[harmonic transition-state theory on rev-vdW-DF2] reaction Si3H8* + Cl* → SiH3SiH2SiH2* + HCl* on Ru/Si-terminated CsCl-type RuSi(110) precovered with 7.2 Cl per nm², supercell area of 0.97 nm² (remark: this method missed its lab check on clean surfaces' barriers; an adsorbed state may be short-lived; the surface itself rearranges; the layer rearranges into a higher form than its reference, and a lower one may exist; the barrier may be too high, as the path starts above the reactants' lowest state; the barrier may be too low, as DFT didn't follow the whole path): log10 of the backward rate constant in site⁻¹ s⁻¹ at 300 °C and unit coverages = 0.5
[harmonic transition-state theory on rev-vdW-DF2] reaction NiCp(NO)* → Ni(cyclo[CCHCHCHCH])(NO)* + H* on Ni-terminated δ-Ni2Si(100) (axes b < a < c) precovered with 15.3 Si per nm², supercell area of 1.05 nm² (remark: this method missed its lab check on clean surfaces' barriers; the surface itself rearranges; an adsorbed state may be short-lived; a lower path, on which other bonds change too, may exist): log10 of the backward rate constant in site⁻¹ s⁻¹ at 300 °C and unit coverages = -8.9
[harmonic transition-state theory on optB88-vdW//rev-vdW-DF2] bond scission in HCN* yielding CH* + N* on Si-terminated TaSi2(10-12) after adsorption of an additional 7.9 Si atoms nm⁻², supercell area of 1.53 nm² (remark: the same calculation in rev-vdW-DF2 missed its lab check on clean surfaces' barriers; the surface itself rearranges): log10 of the backward rate constant in site⁻¹ s⁻¹ at 300 °C and unit coverages = -5.3
[harmonic transition-state theory on rev-vdW-DF2] *Al(CH3)3Cl → *Al(CH3)3 + *Cl over Ru(0001) (remark: this method missed its lab check on barriers; only an estimate, as no saddle converged): log10 of the backward rate constant in site⁻¹ s⁻¹ at 300 °C and unit coverages = 12.5
[harmonic transition-state theory on r2SCAN+rVV10//rev-vdW-DF2] the reaction Ni(CO)4* → Ni(CO)3* + CO* on Al/Ni-terminated NiAl(110) (remark: the same calculation in rev-vdW-DF2 missed its lab check on barriers; no saddle was found on the path): log10 of the backward rate constant in site⁻¹ s⁻¹ at 300 °C and unit coverages = 9.5, log10 of the reactive sticking coefficient at 300 °C = 0.0
[harmonic transition-state theory on RPBE//rev-vdW-DF2] HCOOH* → HCOO* + H* on Rh(111) already carrying 3.0 × 10¹⁴ CH2CHCH2/cm², supercell area of 1.01 nm²: log10 of the backward rate constant in site⁻¹ s⁻¹ at 300 °C and unit coverages = 7.2
[harmonic transition-state theory on RPBE//rev-vdW-DF2] bond scission in MoF4* yielding MoF3* + F* on Si-terminated Mo3Si(110) after adsorption of an additional 17.7 Si atoms nm⁻², supercell area of 1.35 nm² (remark: an adsorbed state may be short-lived; the surface itself rearranges; the search may have missed a lower arrangement of the layer; no saddle, as the path falls straight to the products): log10 of the backward rate constant in site⁻¹ s⁻¹ at 300 °C and unit coverages = 0.0
[harmonic transition-state theory on r2SCAN+rVV10//rev-vdW-DF2] MoBr4* + SiI3* → MoBr3* + SiBrI3* on Si-terminated h-MoSi2(10-11) (remark: the same calculation in rev-vdW-DF2 missed its lab check on barriers; the surface itself rearranges; close to its periodic image, so may depend on the cell's size; the path's real top is probably higher; only an estimate, as no saddle converged; further bonds break past the saddle): log10 of the backward rate constant in site⁻¹ s⁻¹ at 300 °C and unit coverages = 12.5